With r2SCAN, we obtain for an O atom (bonded to 1 In and 3 Zn; 3.04 Å from the defect) at interstitial H (charge -1; as H on metal; nearest metals Zn at 1.7 Å, In at 2.1 Å, Zn at 2.9 Å, In at 2.9 Å and Ga at 3.3 Å) in amorphous InGaZnO4 with a low mass density of 4.75 g cm⁻³ (remark: not checked against measurements; a learned potential made the glass; usually not the lowest form at this charge; without the cell's charged background, about 0.2 eV higher per unit of positive charge; with the core hole its sign may differ) an initial-state contribution to the O 1s binding energy shift from the average over O atoms in the defect-free film of -0.06 eV and an initial-state O 1s core-level binding energy shift relative to the same atom in the defect-free structure of -0.23 eV.